compound; symmetry; case; method; remark; substitutional energy [eV]
monoclinic In₆GaAs₆Sb; Cm; Te_As (site 2 of 6), sublattice concentration 1/18; DFT-r2SCAN; doubtful; 0.22
BaIn2O4; P21/m; Pb substituting for In (site 1 of 2), 1 in 8; DFT-r2SCAN; -; 2.55
CuBC4N4; P-43m; Ga substituting for N, 1 in 16; DFT (LDA); doubtful: it includes the strain energy of another functional's geometry; 5.00
stannite Cu2ZnGeS4; I-42m; Mo substituting for Cu, 1 in 10; r2SCAN+rVV10; -; 2.79
orthorhombic ordered Sn₀.₅Ge₀.₅O₂; Pmmm; Pb_Sn (site 2 of 2), sublattice concentration 1/6; DFT (LDA); doubtful: it includes the strain energy of another functional's geometry; 2.79
orthorhombic Rb₂GeAs₂; Ibam; Sb_As, sublattice concentration 1/12; DFT (LDA); doubtful: it includes the strain energy of another functional's geometry; 0.36
chalcopyrite copper aluminum disulfide; I4̄2d; Pd_Al, sublattice concentration 1/8; MACE-MPA-0 (machine-learned potential); -; 2.91
monoclinic SrBi₂O₄; C2/m; Na_Sr, sublattice concentration 1/4; SOGGA; doubtful: it includes the strain energy of another functional's geometry; 4.76